First-principles data

Crystal; System; Theory; Remark; Result
gas-phase reaction SiCl(NMe2)3 → Si(NMe2)3 + Cl; -; a collision-limit estimate on PBE0-D3(BJ); not checked against measurements; "upper-limit estimate of log10(k∞ / s⁻¹) at T = 200 °C -36.3; upper-limit estimate of log10(k∞ / s⁻¹) at T = 300 °C -27.0; upper-limit estimate of log10(k∞ / s⁻¹) at T = 400 °C -20.4"
HfO2/SiO2/Si(001); "Si dangling bond (backed by two Si and one O) with added CH3 (charge 0; 0.2 Å into the amorphous SiO2 from the Si/SiO2 interface at the channel's upper face; nearest its centre are C at 0.2 Å, H at 1.1 Å and H at 1.2 Å) in a stack"; PBEsol on HSE06 geometries; "atoms' shifts narrowly missed their lab check; one small model of the interface"; "defect-induced Si 2p core-level binding-energy shift without final-state effects, for an individual atom 1.7 Å from the defect centre -0.02 eV; defect-induced ΔEB(O 1s) (initial state, averaged over 3 atoms 3.0 Å from the defect center) 0.03 eV; defect-induced Si 2p core-level binding-energy shift without final-state effects, for an individual atom 3.0 Å from the defect centre -0.10 eV; defect-induced O 1s core-level binding-energy shift without final-state effects, for an individual atom 3.1 Å from the defect centre -0.02 eV; defect-induced Si 2p core-level binding-energy shift without final-state effects, for an individual atom 3.2 Å from the defect centre -0.07 eV; defect-induced O 1s core-level binding-energy shift without final-state effects, for an individual atom 3.3 Å from the defect centre 0.04 eV"